r²SCAN gives Y3Ag3Ga8 [No. 71] a g(E_F) of 0.21 per eV per atom. r2SCAN+rVV10 predicts that SrSe3 [No. 4] has a mean atomic volume of 28.5 Å³/atom. HSE06 predicts that SrLaMo2O8 [No. 82] has a highest Mo on-site moment magnitude within atom-centered spheres of 0.44 Bohr magnetons. HSE06 predicts that Ba3BiFe2O8 [P-3m1] has a calculated direct band gap of 1.64 eV and a calculated electronic band gap E_g with SOC included of 1.50 eV. r²SCAN predicts that GdTbO2Se [P3m1] has a total magnetic moment without the Tb 4f contribution of 0.00 μB per formula unit. r2SCAN+rVV10 gives Rb3NpPu2Te6 [C2/m] an E_above_hull of 0.0 meV per atom, an atomisation energy per atom of 3.94 eV atom⁻¹, a volumetric mass density of 6.26 g cm⁻³ and a formation energy per atom including spin-orbit coupling of -1.413 eV atom⁻¹. r2SCAN + spin-orbit coupling predicts that Sc2CoRh [No. 123] has a m_L(Co) with spins along the c direction of 0.043 Bohr magnetons and a Co orbital magnetic moment (spin quantization axis along a) of 0.040 Bohr magnetons. r2SCAN+rVV10 predicts that GdYZr2Sb2 [I4mm] has a number of electrons in occupied 4d states per Zr atom of 3.2, a centre of gravity of the occupied Zr 4d states with respect to the Fermi energy of -1.52 eV, a number of electrons in occupied 5s states per Sb atom of 1.4, a centre of gravity of the occupied Sb 5s states with respect to the Fermi energy of -10.06 eV, a number of electrons in occupied 5p states per Sb atom of 3.7 and a centre of gravity of the occupied Sb 5p states with respect to the Fermi energy of -3.37 eV.